First-principles data

crystal; case; method; remark; transition level below conduction band (+1/-1) [eV]
one N atom replacing one O atom in a-InGaZnO4 cooled at a rate of 270 K ps⁻¹; on the O site with neighbors Ga (1.87 Å), Ga (1.92 Å), In (2.18 Å) and Zn (2.22 Å) in the pristine host; DFT-r2SCAN; "a learned potential made the glass; not checked against measurements, and a related check on crystals missed; the RPA puts such levels lower in energy; one site in one model; may include the glass's own relaxation"; 0.73